DFT results

crystal; symmetry; method; mean atoms-in-molecules (AIM) charge on Cs [e]; mean atoms-in-molecules (AIM) charge on H [e]; mean atoms-in-molecules (AIM) charge on F [e]
CsH2F; Pmmn; r2SCAN+rVV10; 0.89; 0.00; -0.89